{"compound": "WSi₂–Si(111) interface, with segregated Sr", "method": "r²SCAN with HSE06 band edges", "remark": "this method failed its lab check", "n-SBH [eV]": 0.38, "p-SBH [eV]": 0.74}